With r2SCAN, we obtain for an O atom (bonded to 1 In and 2 Ga; 3.60 Å from the defect) at an O vacancy holding two H (charge 0; as two H on metals; the missing O was bonded to 1 In, 1 Ga and 1 Zn; nearest metals Zn at 2.1 Å, In at 2.1 Å, Zn at 2.7 Å, Ga at 3.0 Å and Ga at 3.1 Å) in melt-quenched amorphous InGaZnO$_{4}$ (quench rate 3 K/ps) (remark: such values missed their lab check; a learned potential made the glass) a ¹⁷O QCC (C_Q) of 5.60 MHz and a quadrupolar asymmetry parameter η$_{Q}$ of 0.49.